1. interfacial N dangling bond backed by two Ga and one Al, with F added, in Si3N4 on the polar faces of Al0.25Ga0.75N, 1.0 Å deep in Al0.25Ga0.75N, interface 2, N-face (000-1) Al0.25Ga0.75N/Si3N4: HISS (remark: one site in one model; shallow levels aren't counted; a lower structure may be missing; the passivant doesn't stay bonded at the defect; the defect moves or rebonds away from this site; a nearby site is lower; a lower state of another sort isn't counted; its depth differs with its charge) preferred charge state in the p-type limit (Fermi level at the Al0.25Ga0.75N VBM) 0.00 e, thermodynamically stable charge state at EF = E_CBM in Al0.25Ga0.75N -2 e
2. Ga replacing Al near the interface between an Al2O3 overlayer and Al0.25Ga0.75N(0001), 1.2 Å from the N-face Al0.25Ga0.75N (000-1) interface (interface 2) into the amorphous Al2O3, bonded to 1 N + 4 O: HSE06 (remark: one site in one model; shallow levels aren't counted) preferred charge state in the p-type limit (Fermi level at the Al0.25Ga0.75N VBM) 1 e, thermodynamically stable charge state at EF = E_CBM in Al0.25Ga0.75N 0.00 e
3. Ga on Si's site near the interface of SiO2 on the polar faces of Al0.25Ga0.75N, 5.8 Å into the amorphous SiO2 from interface 2, the N face, (000-1), of Al0.25Ga0.75N against SiO2, at a site bonded to 4 O: r²SCAN (remark: one site in one model; shallow levels aren't counted; includes a wider rearrangement of the stack) preferred charge state in the p-type limit (Fermi level at the Al0.25Ga0.75N VBM) 2 e, thermodynamically stable charge state at EF = E_CBM in Al0.25Ga0.75N -1 e